First-principles data

[HSE] Ba3Zn2P4 (C2/m): magnetic moment = 0.00 μB/atom
[r²SCAN] tetragonal Hf3Al2 (P4/mbm): magnetic moment = 0.00 μB/atom
[r²SCAN] rhombohedral Ta2NbC2 (R-3m): magnetic moment = 0.00 μB/atom
[r2SCAN+rVV10] 2H-niobium(IV) selenide (remark: the magnetic order is undecided): magnetic moment = 0.29 μB/atom
[BEEF-vdW] orthorhombic NiIr2 (Immm): magnetic moment = 0.00 μB/atom
[r²SCAN] orthorhombic NaPtGe (Pnma): magnetic moment = 0.00 μB/atom
[GGA-PBEsol] 413 MAX phase AlTi4N3: magnetic moment = 0.00 μB/atom
[r²SCAN] trigonal K3ScV2O8 (P-3m1): magnetic moment = 0.00 μB/atom
[r²SCAN] tetragonal MnPd14Sb (P4/mmm): magnetic moment = 0.00 μB/atom
[r²SCAN] hexagonal BaHfSi3O9 (P-6c2): magnetic moment = 0.00 μB/atom
[r²SCAN] monoclinic Bi2MgO4 (C2/m): magnetic moment = 0.00 μB/atom
[r2SCAN+rVV10] Bi6VO12 (R-3): magnetic moment = 0.00 μB/atom